DFT (r2SCAN) run on Cs2SbOF5 (I4mm, tetragonal) finished: lowest optical phonon frequency at Γ (imaginary shown as negative) = 44.01 cm⁻¹, direction-averaged optical dielectric constant = 2.116, directionally averaged long-wavelength refractive index = 1.455, linear birefringence (e-ray index minus o-ray index) = 0.012
PET-MAD-S 1.6 (machine-learned potential) run on AlZnCuCa (R3m, rhombohedral) finished: lowest optical phonon frequency at Γ (imaginary shown as negative) = 114.8 cm⁻¹
PET-OMAD-S (machine-learned potential) run on In3Cu6Nb2Ta (Cmmm, orthorhombic) finished: lowest optical phonon frequency at Γ (imaginary shown as negative) = 62.36 cm⁻¹
DFT-PBEsol run on hexagonal La2O3 (P-3m1, trigonal), ε_[11-20] = -1.5%, uniaxial finished: lowest optical phonon frequency at Γ (imaginary shown as negative) = 103.0 cm⁻¹, direction-averaged optical dielectric constant = 4.882, directionally averaged long-wavelength refractive index = 2.210 [experimental value: unstrained La2O3 (P-3m1): electronic permittivity = 4 (from refractive index squared), refractive index = 2]
DFT (LDA) run on Zn2KBSe3Cl2 (R32, rhombohedral) finished: lowest optical phonon frequency at Γ (imaginary shown as negative) = -46.60 cm⁻¹
DFT (r2SCAN) run on Cd2HgZnSe3S (Pmm2) finished: lowest optical phonon frequency at Γ (imaginary shown as negative) = 22.91 cm⁻¹
BEEF-vdW run on ordered RuGe0.25Si0.75 (R3, rhombohedral) finished: lowest optical phonon frequency at Γ (imaginary shown as negative) = 145.2 cm⁻¹
DFT-PBEsol run on HfO2 (P42/nmc, tetragonal), ε_[110] = -1%, uniaxial finished: lowest optical phonon frequency at Γ (imaginary shown as negative) = 83.83 cm⁻¹, direction-averaged optical dielectric constant = 5.178, isotropic average of the lattice thermal conductivity tensor at 300 K = 4.601 W/mK, κ_L (⊥ c, 300 K) = 5.066 W/mK, phonon thermal conductivity along the c-axis at 300 K = 3.670 W/mK, average lattice thermal conductivity of the isotopically pure crystal at 300 K = 4.605 W/mK [experimental value: unstrained HfO2 (phase not stated): electronic permittivity = 4 (refractive index squared), thermal conductivity = 1.73 W/(m K) (ceramic), thermal conductivity = 1.14 W/(m K) (298 to 698 K), thermal conductivity = 1.1 W/(m K) (298 K)]
DFT (r2SCAN) run on InCdRbBr6 (P312, trigonal) finished: lowest optical phonon frequency at Γ (imaginary shown as negative) = 36.25 cm⁻¹, direction-averaged optical dielectric constant = 3.032, directionally averaged long-wavelength refractive index = 1.741, linear birefringence (e-ray index minus o-ray index) = -0.147
DFT (LDA) run on BiAlBa2O6 (Fm-3m, cubic) finished: lowest optical phonon frequency at Γ (imaginary shown as negative) = 89.06 cm⁻¹
optB88-vdW run on SrPb2O2I2 (C2/m), +3% biaxial strain in the (001) plane finished: lowest optical phonon frequency at Γ (imaginary shown as negative) = 30.26 cm⁻¹
SevenNet-l3i5 (machine-learned potential) run on L12 Pt3Ag (Pm-3m) finished: lowest optical phonon frequency at Γ (imaginary shown as negative) = 105.5 cm⁻¹